- Th2Au3Al4Si2 (Cmmm), (061) surface plane: r2SCAN electron work function 3.99 eV
- high-pressure monoclinic niobium trisulfide, (10-1) surface plane: r2SCAN+rVV10 electron work function 5.09 eV
- MnAu (P4/mmm), (211) surface plane: r2SCAN electron work function 4.18 eV
- NbNiGe2 (P4/nmm), (102) surface plane: r2SCAN electron work function 4.44 eV